Computed values

Within r²SCAN+rVV10, a top Zr atom (originally bonded to 6 F) carrying 2 dmae (the surface has 2 F fewer; dmae = 2-dimethylaminoethoxide) on (100) crystal plane of beta-phase ZrF4, as a surface (surface area of 1.54 nm² per cell) (remark: a state may be metastable) is found to have a net Bader charge on the Zr atom of 2.74 e, a total Bader charge of the ligands of -0.99 e, an outward displacement Δz of the zirconium atom of 0.13 Å, a shortest bond length between the Zr atom and the surface of 2.09 Å and a number of remaining Zr–surface bonds of 4.
The added Zr atom (originally bonded to 6 F) carrying 1 acac (the surface has 1 F fewer) on β-ZrF4(100) with one added ZrF4 unit (1.54 nm² cell) was studied in r²SCAN+rVV10, where its net Bader charge on the Zr atom equals 2.83 e, its total Bader charge of the ligands equals -0.52 e, its outward displacement Δz of the zirconium atom equals 0.14 Å, its shortest bond length between the Zr atom and the surface equals 2.12 Å and its number of remaining Zr–surface bonds equals 4.
A top Zr atom (originally bonded to already come out onto the surface, 6.4 Å from its site, and has 6 F) carrying 4 acac (the surface has 4 F fewer) on fluorinated m-ZrO2(-111) with 18.0 F/nm² (restructured surface, 1.33 nm² supercell) was studied in r²SCAN+rVV10 (remark: a state may be metastable; crowded by its periodic images; includes a rearrangement of the surface; the surface has many rebuilt forms, and lower ones may exist; the surface is metastable, as it has a lower form), where its net Bader charge on the Zr atom equals 2.77 e, its total Bader charge of the ligands equals -2.46 e, its outward displacement Δz of the zirconium atom equals 0.37 Å, its shortest bond length between the Zr atom and the surface equals 2.12 Å and its number of remaining Zr–surface bonds equals 1.